Simulation summary

Calculations on the etch step (*Ge)GeH3 + *Ge-H → *Ge + *Ge + GeH4(g) (GeH4 leaving, with a neighbour's H; once the site has reacted with 2 H2) on (100)-oriented Si₀.₅Ge₀.₅ with a 2×1 surface whose dimer atoms each carry one H (supercell cross-section 1.22 nm²) with r2SCAN+rVV10 (remark: its k-points omit Γ, so the gap may be too wide; one random arrangement of the alloy) yield a pre-reaction highest occupied energy level of the slab with respect to vacuum of -5.10 eV and a pre-reaction lowest unoccupied energy level of the slab with respect to vacuum of -3.30 eV.